Computed values

crystal & symmetry & system & functional & remark & density of states within about 0.2 eV of the Fermi energy [states/eV per atom] \\
\hline
BiCa$_2$Pd$_2$(100) & C2/c & 4.9 Å thick film & DFT (PBEsol) & doubtful & 0.588 \\